Computed values

ullmannite-type IrBiTe(0 0 1) slab, 16.3-Å-thick slab by r2SCAN => surface energy γ 0.9 J m-2
monoclinic In2S3(1 0 0) slab (P21/m), 12.4-Å-thick slab by r2SCAN (remark: doubtful: it includes the strain energy of another functional's geometry) => surface energy γ 0.4 J m-2
trigonal CsSrSbBr6(11-20) slab (P312), 15.2-Å-thick slab by LDA (remark: doubtful: it includes the strain energy of another functional's geometry) => surface energy γ 0.2 J m-2
tetragonal AgBiOSe(1 0 1) slab (P4/nmm), 3.7-Å-thick slab by PBEsol => surface energy γ 0.5 J m-2
Pd3AuSb8 (R-3), (0001) surface, 11.3 Å film by r2SCAN => surface energy γ 0.9 J m-2
tetragonal ScZr5Zn4(1 1 0) slab (P4/mmm), 4.6-Å-thick slab by r2SCAN => surface energy γ 1.7 J m-2
tetragonal SrLaGaO4(1 0 0) slab (I4mm), 7.7-Å-thick slab by SevenNet-l3i5 (machine-learned potential) => surface energy γ 0.9 J m-2
monoclinic Ba2In2Bi2P(0 1 0) slab (C2/m), 4.3-Å-thick slab by r2SCAN => surface energy γ 0.5 J m-2
trigonal Ca2MgS3(11-20) slab (P-3m1), 9.7-Å-thick slab by PBEsol+D3(BJ) (remark: doubtful: it includes the strain energy of another functional's geometry) => surface energy γ 1.3 J m-2
rhombohedral IrPd3As8(0001) slab (R-3), 6.9-Å-thick slab by HISS (remark: doubtful: it includes the strain energy of another functional's geometry) => surface energy γ 1.5 J m-2
SrPdRuGe2 (I-4m2), (100) surface, 8.4 Å film by r2SCAN => surface energy γ 1.3 J m-2
Au3Al2 (R-3m), (0001) surface, 10.3 Å film by OFR2 (remark: doubtful: it includes the strain energy of another functional's geometry) => surface energy γ 1.0 J m-2
rhombohedral Zr6InC(11-20) slab (R-3), 12.8-Å-thick slab by r2SCAN => surface energy γ 1.8 J m-2
monoclinic Co2Cu5(1 0 0) slab (C2/m), 12.3-Å-thick slab by PET-OMat-S (machine-learned potential) => surface energy γ 1.8 J m-2
CaBi2O6 (P-31m), (11-20) surface, 5.5 Å film by PBEsol => surface energy γ 1.0 J m-2
hexagonal Zr3Rh2NiGa3(10-10) slab (P-62m), 12.3-Å-thick slab by PBEsol => surface energy γ 2.2 J m-2
tetragonal CoAlGe(1 0 0) slab (P4/nmm), 11.7-Å-thick slab by PBEsol => surface energy γ 1.6 J m-2
rhombohedral Ir2CuAl4(10-11) slab (R-3m), 10.8-Å-thick slab by PBEsol => surface energy γ 2.2 J m-2
cubic Ti3Ir(1 1 0) slab (Fm-3m), 6.6-Å-thick slab by r2SCAN => surface energy γ 2.1 J m-2
orthorhombic RaMg2S3(0 1 0) slab (Immm), 13.0-Å-thick slab by HSE06 => surface energy γ 0.4 J m-2
MgNb2S4 (Pnnm), (100) surface, 5.7 Å film by r2SCAN => surface energy γ 1.2 J m-2
Ir2Sn3 (C2/c), (010) surface, 12.0 Å film by PET-OMAD-S (machine-learned potential) => surface energy γ 1.2 J m-2
tetragonal NbRh4Al5(1 1 0) slab (P4/mmm), 6.3-Å-thick slab by HSE06 (remark: doubtful: it includes the strain energy of another functional's geometry) => surface energy γ 2.1 J m-2
monoclinic Pb2SeO4F2(1 1 0) slab (C2/c), 8.7-Å-thick slab by r2SCAN+rVV10 => surface energy γ 0.4 J m-2
tetragonal MgHfNi2Bi2(1 1 0) slab (I-42d), 6.5-Å-thick slab by MS1 (remark: doubtful: it includes the strain energy of another functional's geometry) => surface energy γ 1.3 J m-2
La2Sb (P4/nmm), (101) surface, 4.1 Å film by PBEsol => surface energy γ 1.0 J m-2
orthorhombic Ta4Ga2N(1 0 0) slab (Pbam), 7.2-Å-thick slab by HSE06 (remark: doubtful: it includes the strain energy of another functional's geometry) => surface energy γ 2.6 J m-2
orthorhombic BaAg2AlSe4(0 0 1) slab (I222), 12.0-Å-thick slab by PET-MAD-S 1.6 (machine-learned potential) (remark: doubtful) => surface energy γ 0.4 J m-2
CdSe (P42/mnm), (001) surface, 10.8 Å film by N12 (remark: doubtful: it includes the strain energy of another functional's geometry) => surface energy γ 0.2 J m-2
Ta2Pt4Ni3 (C2/m), (001) surface, 7.5 Å film by r2SCAN => surface energy γ 2.5 J m-2
orthorhombic BiF2Cl(0 0 1) slab (Cmcm), 7.2-Å-thick slab by PET-MAD-S 1.6 (machine-learned potential) => surface energy γ 0.3 J m-2
tetragonal Y2MnAsO8(1 0 0) slab (I-4m2), 7.1-Å-thick slab by HSE06 => surface energy γ 0.5 J m-2